{"formula": "the reaction AlH(CH2CHCH2)* → AlH* + CH2CHCH2* on Al/Co-terminated CoAl(110)", "xc": "harmonic transition-state theory on r2SCAN+rVV10//rev-vdW-DF2", "remark": "the same calculation in rev-vdW-DF2 missed its lab check on barriers; the barrier may be too low, as DFT didn't follow the whole path; the slab's lower magnetic state isn't used", "log10 of the forward rate coefficient in s⁻¹ at 200 °C": 0.8, "log10 of the forward rate coefficient in s⁻¹ at 300 °C": 3.1, "log10 of the forward rate coefficient in s⁻¹ at 400 °C": 4.7, "log10 of the backward rate constant in site⁻¹ s⁻¹ at 300 °C and unit coverages": 3.3}
{"formula": "InGaZnO4 in a low-density amorphous state at 5.53 g/cm³", "case": "In atom (bonded to 5 O; to 6 O without the defect; 2.45 Å from the defect) at an O vacancy holding one H (charge +1; as H on metal; the missing O was bonded to 3 In and 1 Zn; nearest metals In at 1.8 Å, In at 2.5 Å, In at 2.8 Å, In at 2.9 Å and Zn at 3.0 Å)", "xc": "LAK on r2SCAN geometries", "remark": "such values missed their lab check, which had only other elements; a learned potential made the glass; the sign means little, as η is near 1", "nuclear quadrupole interaction constant C_Q(¹¹⁵In) [MHz]": 264}
{"formula": "removal of one sulfur atom from an isolated SbS2 molecule to leave SbS", "xc": "PBE0-D3(BJ)//ωB97X-D3(BJ)", "remark": "not checked against measurements", "bond dissociation energy at 0 K [eV]": 2.57}
{"formula": "splitting of Mo(C6H6)2* into Mo(C6H6)* and C6H6* on the (110) face of molybdenum with preadsorbed hydrogen at 4.6 × 10¹⁴ cm⁻²", "case": "simulation cell of 1.75 nm² in the surface plane", "xc": "harmonic transition-state theory on rev-vdW-DF2", "remark": "this method missed its lab check on clean surfaces' barriers; a lower path, on which other bonds change too, may exist; the path may rise further; any barrier to entering the layer is left out; only an estimate, as no saddle converged; may be too fast, as any rise to the separated fragments isn't counted", "log10 of the reactive uptake coefficient at 300 °C, excluding site blocking by the layer": 0.0}
{"formula": "SiFI(ads) on NbSi2(10-12) with Si termination", "xc": "RPBE//rev-vdW-DF2", "remark": "the same calculation in rev-vdW-DF2 missed its lab check; some starts fell apart, so it may be short-lived", "formation energy referenced to gas-phase HF, SiH4, HI and H2 [eV]": -1.74}
{"formula": "gas-phase reaction MoH2Cp2 + Si(OH)4 → MoH2(OSi(OH)3)Cp + CpH", "case": "second reactant: a molecular model of a silanol, in a model with no Si-H; surface modeled: silica", "xc": "ωB97X-D3(BJ)", "reaction entropy change ΔS at 298 K and a pressure of 1 bar [J/(mol K)]": 34.8, "ZPE correction to ΔH_rxn [kJ mol⁻¹]": -5.7}
{"formula": "hydroxylated HfO2 (monoclinic) (-111), 2.3 terminal + 2.3 bridging OH/nm^2", "case": "reaction O-H* + O-Hf(OMe)3* → (O)2Hf(OMe)2* + MeOH (later ligand exchange; following O-H* + Hf(OMe)4 → O-Hf(OMe)3* + MeOH; the grafted Hf is bonded to two O of the surface), 1.31 nm² slab cell", "xc": "transition-state theory on RPBE//r2SCAN+rVV10", "remark": "r2SCAN+rVV10 missed its lab check on barriers; the products lie above the transition state", "base-10 logarithm of the barrier-crossing rate constant in s⁻¹ at 100 °C": -14.9, "base-10 logarithm of the barrier-crossing rate constant in s⁻¹ at 200 °C": -9.3, "base-10 logarithm of the barrier-crossing rate constant in s⁻¹ at 300 °C": -5.6, "base-10 logarithm of the barrier-crossing rate constant in s⁻¹ at 400 °C": -3.0}
{"formula": "H-terminated 4H-SiC(0001) (one H per surface Si atom)", "case": "reaction Si-H* + Hf(NMe2)4 → Si-NMe2* + HfH(NMe2)3 (Hf(NMe2)4 = tetrakis(dimethylamido)hafnium), lateral cell area: 0.98 nm²", "xc": "ωB97M-V//r2SCAN+rVV10", "remark": "not checked against measurements; on the hexagonally stacked one of this polytype's two terraces", "net reaction energy with reactants and products at infinite separation [eV]": 0.64}
{"formula": "strontium-doped tetragonal Hf0.25Zr0.75O2 (space group P42/nmc) with Sr on 3.12% of its cation sites and compensating vacancies on 1.56% of its O sites", "case": "fully relaxed, single Zr24Hf7SrO63 SQS", "xc": "r2SCAN+rVV10", "remark": "the tetragonal cell is distorted, and is tetragonal only on average", "effective coordination number of O": 3.4, "mean bond distance of O to its bonded neighbours [angstrom]": 2.151}
{"formula": "amorphous TiO2 film surface with an areal OH density of 4.1/nm²", "case": "reaction O-H* + HfCl4 → O-HfCl3* + HCl at a full inhibitor layer of pyridine (bound by pyridine + H* → C5H6N*; 1.4 per nm²), less one molecule per cell,, lateral cell area: 1.46 nm²", "xc": "rev-vdW-DF2//r2SCAN+rVV10", "remark": "not checked against measurements; one patch of a glass that a learned potential made", "E_TS relative to the separated reactants [eV]": -0.75, "reaction barrier from the adsorbed state [eV]": 1.30, "transition-state destabilization by the inhibitor (positive if raised), inhibited minus uninhibited surface at their respective best sites [eV]": 0.43, "ΔE_rxn (separated reactants → adsorbed products) [eV]": -0.98, "net reaction energy with reactants and products at infinite separation [eV]": -0.64}
{"formula": "perovskite-phase SrTiO3 with 2 niobium substituted for titanium and 1 strontium vacancy for every 8 formula units", "case": "minimum-energy configuration among those sampled, fully optimized, P2 symmetry, a ≤ b ≤ c in pseudocubic notation", "xc": "r2SCAN+rVV10", "remark": "not checked against measurements; omits the quantum motion that keeps real SrTiO3 non-polar; includes local shifts around the defects", "mean polar off-centring of titanium along the a axis [angstrom]": 0.000, "average polar shift of Ti in the b direction [angstrom]": 0.000, "mean polar displacement Δ_Ti along c [angstrom]": 0.101}
{"formula": "elementary step MoO(OH)Cl2(ads) + H(ads) → MoOCl2(ads) + H2O(ads) on the Si-terminated (110) surface of Mo3Si", "xc": "r2SCAN+rVV10//rev-vdW-DF2", "remark": "the same calculation in rev-vdW-DF2 missed its lab check; a lower path, on which other bonds change too, may exist; only an estimate, as no saddle converged", "activation barrier from reactants adsorbed at infinite separation [eV]": 1.83}